Formula	Case	Functional	Remark	Result
CH2CH on Ir(100)	-	rev-vdW-DF2	this method missed its lab check; some starts fell apart, so it may be short-lived	reaction energy of formation from gaseous CH4 and gaseous H2 0.91 eV
As substituting for Si at the coincidence interface of tetragonal MoSi2(110) with O-terminated α-quartz SiO2(0001)	one solute atom per 1.59 nm², matched at 9:7 surface cells, rotated by 19°, SiO2 strained by 4.4% and 4%	r²SCAN	not checked against measurements; an idealized interface, with no sites tried inside the SiO2; the partner has distorted; the conductor would break within itself first; the fracture surfaces are metastable; the bare oxygen-rich face may have a lower form	ΔEFS of a substitutional solute, bulk MoSi2 site to MoSi2 fracture surface (negative if bound) -2.54 eV